HSE06 predicts that Cu2MgSiSe2S2 [C2, No. 5] has a calculated min. direct gap of 2.49 eV.
r2SCAN+rVV10 gives Ag2GeTeS2 [Cc, No. 9] a volume of 23.4 Å³/atom.
r2SCAN+rVV10 gives SrMg6Zn2 [P4/mmm, No. 123] a compression modulus of 41 GPa.
r2SCAN+rVV10 predicts that Cr2Rh3(105) surface [I4/mmm, No. 139] has a specific surface energy of 2.46 J/m².
DD-r2SCANH with spin-orbit coupling predicts that ZnHfF6 [Fm-3m] has a calculated E_gap of 12.47 eV.
r²SCAN predicts that ZrTiMo(100) surface [Imma, No. 74] has a work function Φ of 3.64 eV.
G0W0@r2SCAN, before the exciton predicts that ZrMo2O8 [P-3m1, No. 164] has a one-shot GW bandgap before subtracting the exciton binding energy of 5.43 eV.
r²SCAN predicts that Ti2Ta2C3(31-1) surface [C2/m, No. 12] has a specific surface energy of 2.16 J/m².
r2SCAN+rVV10 gives Nb2C(0001) surface [P-3m1, No. 164] a work function Φ of 4.72 eV.
r²SCAN gives Mg16Co15PdGe16 [I-42m, No. 121] a compression modulus of 81 GPa.
r2SCAN+rVV10 gives ZnTe [P6_222, No. 180] a magnetic moment per atom of 0.00 μB per atom.
HSE06 predicts that ordered In0.5GaAl0.5O3 [C2/c, No. 15] has a calculated min. direct gap of 3.88 eV.
r²SCAN predicts that ordered Mg0.5Cd0.5Po [R3m, No. 160] has a volume of 37.6 Å³/atom.
r²SCAN gives ScZn2Ge [P4/mmm, No. 123] a surface energy of the most stable facet and termination of 0.81 J/m².
r²SCAN gives Ni3PdSi4 [P21/m] a volumetric mass density of 6.48 g cm⁻³, a decomposition energy ΔE_d (compound minus competing phases) of 30 meV atom⁻¹, an atomization energy per atom of 5.04 eV per atom and a Fermi-level density of states of 0.28 per eV per atom.
r²SCAN gives Zr3NiGa3 [C2/m, No. 12] a compression modulus of 131 GPa.
revTPSS gives LaRhCu [Pnma, No. 62] a formation energy per atom of -0.35 eV per atom.
r²SCAN predicts that Li4Pd3Ga [R3m] has a magnetic moment per atom of 0.00 μB per atom.
r²SCAN predicts that MgAg2In [Fm-3m] has a volume of 18.7 Å³/atom.
r²SCAN gives ZrRh36Sn23(01-12) surface [R3, No. 146] a specific surface energy of 1.54 J/m².
r2SCAN+rVV10 gives GaSiO3 [P2_1, No. 4] a shear modulus μ of 29 GPa and an elastic modulus (E) of 66 GPa.
r²SCAN gives the (510) surface of Pd3Pb2As [Cmc21] a specific surface energy of 0.75 J/m².
r²SCAN gives Gd7InNb8O32 [C2, No. 5] (remark: the magnetic order is undecided) a magnetic moment per atom of 0.15 μB per atom.
r2SCAN+rVV10 predicts that Al2TeSe4 [I4/m] has a calculated E_gap of 1.69 eV.